Within DFT (PBEsol), MnPdPtNi (Pmmm) (on the lattice of MnCoPtNi) is found to have a mean nearest-neighbour distance of 2.550 Å and an average distance from the Pd site to its 12 nearest neighbors of 2.564 Å.

ordered Cs₀.₅K₀.₅IO₃ (Pm) (+0.75% biaxial strain in the (001) plane) was studied in DFT (PBEsol), where its harmonic mean of the directional hole effective masses equals 0.685 m₀, its E_strained − E_unstrained equals 0.192 meV/atom and its mean in-plane stress σ∥ (positive = tensile) equals 0.433 GPa.

Within MS2, ordered Ga₂CS₀.₅Se₀.₅ (I-4) (on the lattice of Al4C2SSe) is found to have a harmonic mean of the directional hole effective masses of 0.306 m₀.

Within DFT (PBEsol), UNiP2 (P4/nmm) is found to have a frequency of the lowest Γ-point optical mode (negative values denote imaginary frequencies) of 78.78 cm-1.

Within DFT (PBEsol), C₆H₂₈N₆S₆Pb₂ (P-1) is found to have a frequency of the lowest Γ-point optical mode (negative values denote imaginary frequencies) of 27.24 cm-1, a mean electronic dielectric constant ε∞ of 3.782 and an orientationally averaged refractive index in the long-wavelength limit of 1.945.

Within r2SCAN meta-GGA, Zr₂MoGa₂ (P4/mbm) is found to have a density ρ of 7.676 g/cm^3, a mean nearest-neighbour distance of 2.616 Å, a length of lattice vector a of 6.978 Å, a c of 3.713 Å and an average distance from the Zr site to its 6 nearest neighbors of 2.790 Å.

Within r²SCAN+D3(BJ), C3H5Br5NNb (Pna21) (remark: doubtful) is found to have a harmonic mean of the directional hole effective masses of 4.797 m₀.

Mn₂Fe₅Co (P3m1) was studied in r2SCAN meta-GGA (remark: doubtful: a missing or small moment may come from starting with too little spin, or none), where its mean atomic volume equals 10.0 Å^3/atom.

SrSc₂ZrO₆ (P4/mmm) was studied in TM, where its heat of formation equals -2.99 eV per atom.

Within DFT (PBEsol), Pt7Si (Fm-3m) is found to have a mean atomic volume of 14.8 Å^3/atom.

Within HSE06 hybrid DFT, AsInO₃ (Pnma) is found to have a theoretical VBM–CBM gap of 3.33 eV.

Within SCAN, ZrMnGe (I4/mmm) (+1.5% uniaxial strain along [001]) (remark: doubtful) is found to have an E_strained − E_unstrained of 2.473 meV/atom and an axial stress under uniaxial loading (tensile positive) of 3.049 GPa.